| crystal | system | theory | remark | result |
|---|---|---|---|---|
| substitutional N on the O site in amorphous In-Ga-O (In:Ga = 3:1) | O site with bonds to Ga (1.84, 1.88 Å) and In (2.18 Å) before defect formation, εF at the CBM, μ = ½E(N2) and ½E(O2) | DD-PBE0 | a learned potential made the glass; not checked against measurements, and a related check on crystals missed; one site in one model | formation energy in charge state +1 5.42 eV; formation energy in charge state -1 3.88 eV |
| gas-phase oxidative addition Cu(hfac) + H2 → CuH2(hfac) | hfac: hexafluoroacetylacetonate | PW6B95-D3(BJ) on a saddle from the learned potential OrbMol-v2 | not checked against measurements; DFT didn't confirm this saddle | transition-state electronic energy relative to the separated reactants (triplet path, step 2 of 2) 297.4 kJ/mol |
| Os_W defect in a free-standing 2H-WS2 monolayer | - | r²SCAN+rVV10 | - | charge state with the lowest formation energy at midgap EF 0.00 e |
| amorphous SiO2 of ordinary density, built by bond switching | reaction Si-O + HF → Si-F + H-O of one molecule with one Si-O bond, lowest found in a search over such bonds | PBE0-D3(BJ) on r²SCAN+rVV10 geometries | barely checked against measurements; the glass is a bond-switching model; probably about 0.2 eV too low, to judge by coupled cluster on molecules; the attacked bond doesn't fully break | energy of the transition state with respect to the separated reactants (free molecule and glass) 0.27 eV |
| the gas-phase ion-pair formation e⁻ + MoSCl2 → MoCl2⁺ + S⁻ + e⁻ | - | ωB97M-V//ωB97X-D3(BJ) | not checked against measurements | 0 K thermochemical threshold energy 10.97 eV |
| wurtzite GaN containing 33.3 at.% scandium relative to total cations | (0001) growth plane, +1% biaxial strain, disorder represented by a single quasi-random Ga32Sc16N48 supercell | DFT (PBEsol) | the same calculation in HSE06 missed its lab check | calculated energy gap (counting any defect levels) 2.3 eV |
| gaseous OsI | name: osmium monoiodide | ωB97M-V//ωB97X-D3(BJ) | - | sextet–quartet electronic energy gap, E(sextet) − E(quartet) 0.20 eV |
| gaseous Hf2Cl8, the dimer of HfCl4 | from the crystal with space group P2/c, 2 formula units per primitive cell | rev-vdW-DF2 | - | dipole moment μ 0.00 D; lowest harmonic vibrational frequency 7 1/cm |